Computed values

Within LDA on rescaled PBEsol geometries, the step along [1-11] on the (110) surface of WSi2 (C11b structure, unreconstructed, one layer high, from the vicinal (4 3 -1) surface with terraces 13.7 Å wide, lowest-energy edge termination in PBEsol at midway chemical potentials, whose least coordinated atom is Si with 5 neighbours, stoichiometric) (remark: the same calculation in r2SCAN+rVV10 missed its lab check) is found to have an E_step per period along the step of 470 meV and a ledge energy per unit length of 104.4 meV/Å.

Within r2SCAN+rVV10 on rescaled PBEsol geometries, the [011]-oriented step edge on the (100) face of Pt (platinum) [Fm-3m] (unreconstructed, one layer high, from the vicinal (5 -1 1) surface with terraces 6.9 Å wide) (remark: this method missed its lab check; not converged with the slab's thickness or the k-mesh) is found to have an E_step per period along the step of 48 meV and a ledge energy per unit length of 17.3 meV/Å.

The [1-100]-oriented open step edge on the (0001) face of Ti (titanium) [P6_3/mmc] (unreconstructed, one layer high, from the vicinal (11-29) surface with terraces 6.5 Å wide, mean of two alternating steps) was studied in r2SCAN+rVV10 on rescaled PBEsol geometries (remark: this method missed its lab check; run without spin, though a magnetic state lies lower), where its E_step per period along the step equals 492 meV and its ledge energy per unit length equals 97.0 meV/Å.